Computed values

r²SCAN gives hexagonal NbHf$_2$B$_6$ in P6/mmm a K$_0$ of 268 GPa.
the study of doping limits (r²SCAN, against HSE06's band edges) gives orthorhombic AuLaBaS$_3$ in Pnma a p-type pinning level E$_{pin}$ − E$_{VBM}$ of 1.08 eV and an n-type doping limit below the conduction band minimum of 0.826 eV.
r²SCAN+rVV10 gives triclinic ZnLi$_2$GeTeS$_3$ in P1 a ΔE$_f$ of -0.90 eV per atom.
r²SCAN+U predicts that monoclinic Mn$_7$Ba$_{16}$GeO$_{32}$ in C2/m has a calculated band gap of 1.09 eV.
r²SCAN predicts that triclinic Zr$_7$AgO$_{16}$ in P1 has a shear modulus of 93 GPa and a modulus of elasticity in tension of 241 GPa.
r²SCAN predicts that NbB3 in C2/c (face: (1 1 5)) has a {115} Wulff area fraction of 22 %.
DD-r²SCANH with spin-orbit coupling gives In2TiO5 in Pnma a calculated band gap of 4.37 eV.
r²SCAN predicts that hexagonal GaNi$_3$Nb$_2$ in P6$_3$/mmc has a volume per atom of 13.3 Å³/atom.
RPA, on RPBE's structures predicts that the (0001) facet of hexagonal RuHfP in P$\bar{6}$2m (sites: 2) has a CO adsorption energy (RPA) of -2.80 eV.
r²SCAN predicts that rhombohedral MoVO$_2$ in R$\bar{3}$m has a magnetic moment of 0.00 Bohr magnetons per atom.
r²SCAN+rVV10 predicts that ZrSn2S4 in Pbam has a shear modulus of 12 GPa and a modulus of elasticity in tension of 30 GPa.
HSE06 gives Li3WO4 in P2/c a calculated smallest direct band-gap energy E$_g$,dir of 1.28 eV and a calculated band-gap energy (incl. SOC) of 0.96 eV.
r²SCAN+DMFT at 600 K with a fixed double counting gives hexagonal GaFe$_3$Si$_2$ in P6/mmm (double counting: fixed, kelvin: 600) a smaller of the magnetic-ion shares of the valence and conduction band edge states in DMFT, taken as 0 when no gap exists or a wide band sets it of 0.00 %.
r²SCAN gives triclinic Bi$_3$AgGe$_6$O$_{18}$ in P1 a ΔE$_f$ of -1.47 eV per atom.
HSE06 predicts that LiNbO3-type zinc metastannate in R3c has a calculated smallest direct band-gap energy E$_g$,dir of 3.15 eV. Experiment gives it a band gap of 3.4 eV.
HSE06 gives orthorhombic aluminum tungstate a calculated band gap of 6.12 eV.
G0W0 with spin-orbit coupling predicts that wolframite indium tantalate in P2/c has a calculated band gap of 5.69 eV.
r²SCAN predicts that rhombohedral AgSbSe$_2$ (silver antimony selenide) in R$\bar{3}$m has a ΔE$_f$ of -0.21 eV per atom. Measurements on AgSbSe2 (Fm-3m) find a formation enthalpy of -91 kJ/mol, or -0.236 eV/atom (298 K, EMF).
r²SCAN gives orthorhombic SnLa$_2$Te in Cmcm a volume per atom of 33.4 Å³/atom.
HSE06 gives tetragonal Ba$_6$Ga$_2$O$_{10}$ in I4/m a calculated smallest direct band-gap energy E$_g$,dir of 4.30 eV and a calculated band-gap energy (incl. SOC) of 4.19 eV.
r²SCAN gives the (110) surface of YZr2N3 in I4/mmm a surface formation energy of 1.34 J/m².
r²SCAN predicts that Zr3NbO in Pm-3m has a surface energy γ of the lowest-energy face in its most stable termination of 1.40 J/m² and a work function of the most stable termination of the lowest-energy surface of 3.13 eV.
r²SCAN predicts that Zr4Zn2S in Fd-3m has a density of 6.39 g cm⁻³, an energy relative to competing phases of 33 meV/atom, an E$_{coh}$ per atom of 4.79 eV per atom and a density of states at the Fermi level of 0.72 per eV per atom.
r²SCAN+rVV10 gives monoclinic Ag$_2$ZnS$_4$C$_4$N$_4$ in C2/c a ΔE$_f$ of 0.10 eV per atom.